DFT results

1. LuCd2 (P6/mmm): RPBE (remark: not checked against measurements; the phonons aren't converged; the lattice has imaginary phonons at 295 K in one or more functionals) EPC constant λ 0.443, λ<sub>tr</sub> (∥ a) 0.437, transport electron-phonon coupling strength λ<sub>tr</sub> for current along c 0.581, ω<sub>ln</sub> (log-averaged phonon frequency) 7.80 meV
2. ZrNi<sub>2</sub>Si<sub>2</sub> (I4/mmm): r2SCAN with spin–orbit coupling (remark: not checked against measurements) EPC constant λ 0.299, λ<sub>tr</sub> (∥ a) 0.325, transport electron-phonon coupling strength λ<sub>tr</sub> for current along c 0.334, ω<sub>ln</sub> (log-averaged phonon frequency) 21.5 meV